Calculated properties

Formula & Symmetry & System & Method & Remark & Result \\
\hline
polar o-phase (Pca21) Hf0.5Zr0.5O2 (111) layer between two grounded Pt (111) contacts & - & 6 cation planes thick, ordered alloy, fcc Pt strained to fit the film, abrupt single-domain model, polarization counted from cubic fluorite, with 1/2 N added for each outermost cation at its top interface, at the bottom electrode & LDA on r2SCAN+rVV10 geometries & the same calculation in r2SCAN+rVV10 missed its lab check; an electrode reconstructed; includes any change in the interface's bonding & n-type SBH difference between polarization states (away from minus toward the electrode) -0.02 eV \\
amorphous In-Ga-Zn oxide (In:Ga:Zn = 2:3:1) & - & Ga atom (bonded to 4 O; 3.82 Å from the defect) at interstitial H (charge -1; as H on metal; nearest metals Zn at 1.6 Å, Zn at 1.8 Å, In at 2.6 Å, Ga at 3.1 Å and Ga at 3.4 Å) & LAK on r2SCAN geometries & such values missed their lab check; a learned potential made the glass; usually not the lowest form at this charge; includes a lasting rearrangement of the glass & gallium-71 quadrupolar coupling C_Q -7.9 MHz \\
BN & F-43m & Au migration by the interstitial mechanism, path: the lowest for long-range travel, charge +1 & r2SCAN meta-GGA & not checked against measurements & activation energy for migration under hydrostatic strain, volume change -1.5% 3.918 eV; activation energy for migration under hydrostatic strain, volume change +1.5% 3.721 eV; diffusion barrier with -2% equibiaxial strain applied in the (001) plane (most favourable orientation) 4.479 eV; diffusion barrier with +2% equibiaxial strain applied in the (001) plane (most favourable orientation) 3.734 eV; activation energy for migration in the most favorable orientation, uniaxially stressed along [110] to -1% strain 3.754 eV; activation energy for migration in the most favorable orientation, uniaxially stressed along [110] to +1% strain 3.669 eV \\
AlN & - & N-site vacancy next to Al-site Mg (V_N–Mg_Al), charge -1, spin 1/2, about Cs symmetry, nucleus: Al with 3 N at 1.90 Å, with the most spin & r2SCAN on HSE06 geometries & the sign means little, as η is near 1 & aluminum-27 nuclear quadrupole coupling eQV_zz/h 2.73 MHz \\
Nb(110) with a terrace F coverage of 7.3 nm⁻² & - & etch step *NbOF + *F → NbOF2(g) (the Nb is an adatom, and takes F from the terrace), 1.23 nm² surface cell & RPBE//r2SCAN+rVV10 & not checked against measurements & ΔE_rxn before desorption of the products -0.10 eV \\
3C-SiC (F-43m) containing 1.5×10²¹ cm⁻³ of substitutional S_Si (3.12% of the Si sublattice) & - & periodic dopant array, charge state q = 0, cell fixed to the undoped r2SCAN lattice, local symmetry 3m, no SOC & TASK on r2SCAN geometries & not checked against measurements & computed average energy of the dopant-induced band in the gap above E_v 1.34 eV; computed bottom of the impurity band in the band gap, measured from the valence band maximum 0.96 eV; computed top of the impurity band in the band gap, measured from the valence band maximum 1.48 eV; degree of filling of the impurity band in the forbidden gap 100 %; S-projected weight of the in-gap impurity band 25 %; contribution from the neighbours of S to the impurity band in the band gap 37 % \\
amorphous InGaO_x (In/Ga = 1/2) & - & Ga atom (neighbours O at 1.91, 1.97, 2.04, 2.09 and 2.34 Å; H at 1.65 Å; nearest metal Ga at 3.04 Å; 1.65 Å from the defect) at interstitial H (charge -1; as H on metal; nearest metals Ga at 1.7 Å, Ga at 1.9 Å, In at 3.3 Å, Ga at 3.4 Å and Ga at 3.4 Å) & LAK on r2SCAN geometries & such values missed their lab check; a learned potential made the glass; usually not the lowest form at this charge & gallium-71 quadrupolar coupling C_Q -27.2 MHz; η_Q 0.45 \\
amorphous InZnO_x (In/Zn = 1/5) & - & O atom (bonded to 1 In and 3 Zn; 2.73 Å from the defect) (the higher in shift of 2 such) at interstitial H (charge -1; as H on metal; nearest metals Zn at 1.6 Å, Zn at 1.9 Å, Zn at 2.1 Å, Zn at 3.0 Å and Zn at 3.1 Å) & r2SCAN meta-GGA & not checked against measurements; a learned potential made the glass; usually not the lowest form at this charge; without the cell's charged background, about 0.2 eV higher per unit of positive charge; with the core hole its sign may differ & initial-state O 1s core-level binding energy shift relative to the O average in the defect-free film -0.03 eV; defect-induced initial-state shift in the O 1s binding energy of the same atom 0.00 eV \\
gas-phase ion-pair formation e⁻ + MoCpMe(CO) → MoCpMe⁻ + CO⁺ + e⁻ & - & - & CCSD(T)//ωB97X-D3(BJ) & not checked against measurements; some of this molecule's thresholds have a large triples correction; a ground state's spin is unsure & thermodynamic energy threshold E_thr at 0 K 14.85 eV \\
4H-SiC(000-1) terminated by one H per top-layer C atom, after adsorption of 2.0 H nm⁻² & - & removal of one surface atom as SiH4(g), 0.98 nm² surface cell & RPBE//r2SCAN+rVV10 & not checked against measurements; a rebuilt layer, which a real surface needn't reach; an upper bound; on the hexagonally stacked one of this polytype's two terraces & energy required for removal at the least strongly held site found, any ligands being taken from the surface 4.40 eV \\
(0001) surface of β-Si3N4 covered with NH2 (6.0 nm⁻²) and NH (6.0 nm⁻²) & - & reaction N-H* + Ta(OEt)5 → N-Ta(OEt)4* + EtOH (first ligand exchange), 1.50 nm² supercell & r2SCAN+rVV10 & - & Ta–N interatomic distance for the new bond in the product structure 1.95 Å \\
thermal (plasma-free) ALD of W on W(110), WOCl4 + B2H6 chemistry & - & doses: 10 Pa for 2 s then 100 Pa for 10 s, with 5 s purges & a mean-field microkinetic model on r2SCAN+rVV10//rev-vdW-DF2 (worse than guessing on published processes) & this model missed its lab check; no growth of W, with solid B6O favoured; that may be false, as this functional puts deposition too far uphill & net number of W atoms deposited per unit area per cycle at 200 °C 0.00 atoms/nm²; net number of W atoms deposited per unit area per cycle at 300 °C 0.00 atoms/nm²; net number of W atoms deposited per unit area per cycle at 400 °C 0.00 atoms/nm² \\
a free-standing (111) film of 6 cation layers cut from monoclinic (P21/c) HfO2 & - & bare, doped with 1 Al for Hf and 1 interstitial H per 49 Å² cell, dopants in the middle layers & one-shot HSE06 on r2SCAN+rVV10 orbitals and geometries & not checked against measurements & solution energy (corundum and H2O consumed, monoclinic HfO2 formed) 1.151 eV per Al \\
cyclo[C(CH2CH3)CH2CH2CH2CH]* -> cyclo[C(CH2CH3)CH2CH2CHCH]* + H* on Al-terminated Ni2Al3(10-11) & - & - & rev-vdW-DF2 & - & breaking C-H bond distance at the TS 1.85 Å; magnitude of the imaginary frequency at the transition state in the rigid-slab approximation 479 1/cm; transition-state net Bader charge of the adsorbate -1.52 e; change in forward activation energy on including zero-point energy -0.16 eV \\
adsorbate-free Ir (111) facet & - & adsorbed product of the step CCTBA → CO* + C11H10Co2O5* (CCTBA dissociates at its Co-C bond), adsorbate coverage of 0.98 per nm² & r2SCAN on r2SCAN+rVV10 geometries & the product may have lower forms & work function with the adsorbate present 5.17 eV \\
cubic Mo3Al & Pm-3n, cubic & Mo-site Os (Os_Mo), chemical potentials bounded by the elemental phases or spontaneous vacancy formation, competing compounds not considered & RPBE on r2SCAN geometries & not checked against measurements & heat of solution of bulk osmium at the Mo-rich limit 0.25 eV; heat of solution of bulk osmium at the Al-rich limit -0.06 eV \\
Ge-Si bond breaking by F⁻(aq) in SiGe modeled as a GeH2(SiH3)-SiH3 cluster & - & 2 additional explicit water molecules, 1 M etchant, direct pathway without adduct formation & ωB97M-V/SMD//B3LYP-D4 & this method missed its lab check; ωB97M-V's barriers for Ge and SiGe are far above those from measured etch rates & activation free energy at 25 °C (largest rise from the reactants or any earlier minimum) 152.9 kJ mol⁻¹; log10(k_Eyring/s⁻¹) per bond at 25 °C with 1 mol/L etchant -14.0; log_10 of the per-bond second-order Eyring rate constant (M⁻¹ s⁻¹) at 25 °C in the dilute limit -14.0 \\
GeSe (amorphous) & - & reaction Ge-Ge + CH3OH → Ge-OCH3 + H-Ge of one molecule with one Ge-Ge bond, lowest identified by screening such bonds & r2SCAN+rVV10 & this method missed its lab check on reaction energies; a learned potential made the glass & ΔE_r with respect to the isolated gas molecule and the empty glass host (exothermic if < 0) 0.59 eV \\
SiH2Cl2* → SiHCl2* + H* step on Co/Si-terminated CoSi(100) carrying 2.6 preadsorbed acetylacetonate (acac) ligands per nm² & - & 1.56 nm² cell, acac: acetylacetonate & harmonic transition-state theory on RPBE//rev-vdW-DF2 & it may split as it lands; the reactant is unbound in this method, so this means little & 200 °C forward rate constant, log10(k/s⁻¹) 0.5; 300 °C forward rate constant, log10(k/s⁻¹) 2.4; 400 °C forward rate constant, log10(k/s⁻¹) 3.8 \\
amorphous Ga-Zn oxide (Ga:Zn = 5:1) & - & Ga atom (bonded to 4 O; 3.95 Å from the defect) at interstitial H (charge +1; as a hydroxyl; nearest metals Ga at 2.3 Å, Ga at 2.4 Å, Ga at 2.5 Å, Ga at 2.6 Å and Ga at 3.4 Å) & HSE06 on r2SCAN geometries & such values missed their lab check; a learned potential made the glass; includes a lasting rearrangement of the glass & gallium-71 quadrupolar coupling C_Q -9.0 MHz \\
CH3CH2I(ads) → CH3CHI(ads) + H(ads) on Ru(0001) with 1.3 nm⁻² of preadsorbed 2,4-dimethylpentadienyl & - & 1.59 nm² cell, dmpd: 2,4-dimethylpentadienyl & RPBE//rev-vdW-DF2 & any barrier to entering the layer is left out; only an estimate, as no saddle converged; further bonds break past the saddle & transition-state energy referenced to the vapor-phase reactant 0.93 eV \\
N on O's site in amorphous In-Ga-Zn oxide (In:Ga:Zn = 2:2:1) & - & mean over 3 sites with 1 In + 2 Ga around the replaced O & HSE06 hybrid DFT & a learned potential made the glass; not checked against measurements, and a related check on crystals missed & (+/-) transition level above the valence band 1.71 eV \\
Si–H bond cleavage in the silicon cluster model Si(SiH3)3-H by OH⁻ in aqueous solution & - & 6 additional explicit H₂O, etchant at 1 mol L⁻¹, associative reaction path & LC-ωPBE-D3(BJ)/SMD//B3LYP-D4 & this method missed its lab check & activation free energy at 25 °C (largest rise from the reactants or any earlier minimum) 86.1 kJ mol⁻¹; log10(k_Eyring/s⁻¹) per bond at 25 °C with 1 mol/L etchant -2.3 \\
protonolysis reaction SiH2ClOH(g) + H2O(g) → SiH2(OH)2(g) + HCl(g) & - & - & transition-state theory with Eckart tunneling on ωB97M-V//ωB97X-D3(BJ) & this method missed its lab check on rates & log10 of the reaction efficiency k/k_coll at 100 °C in the high-pressure limit -14.2; log10 of the reaction efficiency k/k_coll at 200 °C in the high-pressure limit -12.3; log10 of the reaction efficiency k/k_coll at 300 °C in the high-pressure limit -11.0; log10 of the reaction efficiency k/k_coll at 400 °C in the high-pressure limit -10.1 \\
gas-phase ligand exchange Ti(CH3)2Cp2 + Zn(C2H5)2 → Ti(C2H5)(CH3)Cp2 + Zn(C2H5)(CH3) & - & - & ωB97X-D3(BJ) & - & activation entropy at 298 K and 1 bar relative to the separated reactants on the singlet surface -224.4 J/(mol K); ZPE(TS) − ΣZPE(isolated reactants) for the singlet path 10.9 kJ mol⁻¹ \\
H-terminated Si(110) (apart from the reaction site) & - & band of the Si-H stretch of SiH bonded to Ge and two Si (one mode per cell) beside the reacting site before the step SiH3CH3(g) → SiH2CH3* + H* (at two bonded surface atoms (bare Ge and bare Ge)), cell area 1.3 nm² & DFT (PBEsol) & not checked against measurements & per-cell infrared absorption intensity for light polarized normal to the surface 8.6 km/mol \\
(10-14) FeCl2 & - & reaction Fe(hfac)* + Cl* → Fe vacancy + FeCl(hfac)(g) at a top Fe atom (originally bonded to 5 Cl), 1.50 nm² surface cell & HSE06-D3(BJ)//r2SCAN+rVV10 & not checked against measurements; includes a rearrangement of the surface; the vacancy's form may be peculiar to r2SCAN+rVV10 & energy required for desorption of the etch product 2.83 eV \\
solid In(C8H7F3NO2)3 (C8H7F3NO2 has SMILES Cc1nc(C=C([O-])C(F)(F)F)oc1C) & - & molecular crystal, space group Pbca, 8 formula units per primitive cell, hypothetical packing copied from the Al analogue & rev-vdW-DF2 & - & average In–O bond length 2.176 Å; average In–N bond length 2.242 Å; shortest intermolecular d(C···H) 2.61 Å; shortest intermolecular d(F···H) 2.38 Å; shortest intermolecular d(O···H) 2.52 Å \\
Ge & - & substitutional Cd (Cd_Ge), at the measured lattice, charge -1, spin 1/2, about Cs symmetry, nucleus: Ge with 3 Ge at 2.42 to 2.43 Å and 1 Cd at 2.51 Å, 4.15 Å from the atom with the most spin & HSE06 hybrid DFT & probably depends on the cell's size; sensitive to the k-mesh & local spin population from Voronoi analysis 0.004 electrons; PAW-sphere s spin population of the atom -0.001 electrons; local p-channel spin population (PAW-sphere projection) 0.001 electrons; d-orbital spin population in the atom's PAW sphere 0.002 electrons \\
bare GaN(10-10) & - & C atom (bonded to O and Co, and to N of the surface) of intact adsorbed CoCp(CO)2, coverage 1.01 per nm² & r2SCAN ΔSCF on r2SCAN+rVV10 geometries & its lab check passed, but had no case like this; less sure, as electrons probably drifted into a level that the hole pulls down & C 1s binding energy (referenced to the vacuum level of the adsorbate-free surface, calibrated to one measured line) 291.92 eV \\
gas-phase dissociative ionization e⁻ + Mg(SiMe3)Cl → Mg(SiMe3) + Cl⁺ + 2 e⁻ & - & - & PBE0-D3(BJ)//ωB97X-D3(BJ) & not checked against measurements & thermodynamic energy threshold E_thr at 0 K 17.72 eV \\
hexagonal WC & P-6m2, hexagonal & W-site Sb (Sb_W) & r2SCAN meta-GGA & not checked against measurements & solution energy of Sb relative to bulk Sb and bulk W 6.38 eV \\